DFT-r2SCAN gives Cu2 Ge1 S2 Te1 [No. 44] (remark: without LO-TO splitting) a highest Γ-point phonon frequency of 369 cm^-1.
SOGGA predicts that L12 Ni₃Co [No. 221] (+1.6% biaxial strain parallel to (001)) has a D(E) averaged from about 0.2 eV below to about 0.2 eV above EF of 1.533 states/eV per atom, a mean carrier speed at the Fermi energy of 2.168 10⁵ m/s, a spin polarization around the Fermi energy of -79.36 %, a largest single-site spin moment (m_max) of 1.687 μB, an energy relative to the unstrained structure of 4.779 meV atom⁻¹ and a direction-averaged in-plane stress σip (positive for tension) of 4.375 GPa. In experiments on unstrained Ni3Co (Fm-3m), the ordered moment is 1.9 μB (for Co, neutron diffraction).
PET-MAD-S 1.6 (machine-learned potential) predicts that ZrAuCu2 [Pmm2] (remark: doubtful: it relaxed to a cell whose proportions differ from the given one's by over 8%) has a K0 of 123 GPa.
PET-MAD-S 1.6 (machine-learned potential) gives ordered Sn₂.₅Ge₀.₅Si₂C [No. 8] (+1% biaxial strain parallel to (001)) (remark: without LO-TO splitting) a highest Γ-point phonon frequency of 776 cm^-1.
PET-OMat-S (machine-learned potential) gives ordered Al₃Mo₀.₅W₀.₅Co₂ [No. 139] a K0 of 182 GPa.
DFT-PBEsol gives Mg2 Se4 Sn1 [No. 121] (at the lattice parameters of Mg₂GeSe₄) a total (electronic + ionic) dielectric constant of 8.8.
PET-MAD-S 1.6 (machine-learned potential) predicts that Cu1 Ga1 Mg4 [No. 97] (+1.5% biaxial strain parallel to (100)) has an energy relative to the unstrained structure of 1.850 meV atom⁻¹ and a direction-averaged in-plane stress σip (positive for tension) of 1.010 GPa.
DFT-PBEsol gives Al4 Pt1 Si1 [No. 123] a formation enthalpy of -0.46 eV/atom.
DFT-PBEsol predicts that Al3 V2 [No. 83] (at the lattice parameters of Ti₂Al₃) has a D(E) averaged from about 0.2 eV below to about 0.2 eV above EF of 0.789 states/eV per atom.
DFT-HSE06 gives Al5 Ti1 [No. 38] a D(E) averaged from about 0.2 eV below to about 0.2 eV above EF of 0.428 states/eV per atom.
rigid-ion Morse (force field) predicts that ZnAl2O4 spinel [Fd-3m] (-0.5% biaxial strain in the (001) plane) has an energy relative to the unstrained structure of 0.337 meV atom⁻¹ and a direction-averaged in-plane stress σip (positive for tension) of -1.172 GPa.
vdW-DF2 gives Ba1 P1 [No. 12] a volume of 33.6 Å³/atom.